First-principles data

crystal  symmetry  case  functional  E_strain [meV atom⁻¹]  σ (uniaxial, tension positive) [GPa]
triclinic ordered MgAs₀.₅P₃.₅  #1  -2% uniaxial deformation along [001]  PET-OMAD-S (machine-learned potential)  2.623  -2.083